With r2SCAN with the RPA's correction, we obtain for a neutral Sc-site vacancy (V_Sc) in AgSc2Si2 (P4/mbm) a RPA-corrected scandium vacancy formation energy of 3.65 eV.